Simulation summary

With r2SCAN, Reuss's bound at 300 K, we obtain for MAX-phase niobium gallium carbide a Reuss bulk modulus at 300 K by r2SCAN of 180.5 GPa.
With r2SCAN+rVV10, we obtain for the (100) surface of ZnSnF4 [C2] a semilocal electron affinity of 2.61 eV and a semilocal ionisation energy of 6.36 eV.
Calculations on HgAgBr3 [C2/m] with hybrid DFT (HSE06) yield a calculated least direct gap of 2.79 eV.
Calculations on La2LiS3 [C2/m] with DFT (r2SCAN) yield a mean surface energy of the equilibrium shape of 0.50 J/m², a flatness of the equilibrium shape of 1.064, an elongation of the equilibrium shape of 1, a sphericity of the equilibrium shape of 0.82 and a formation energy of a 5 nm particle of -2.068 eV per atom.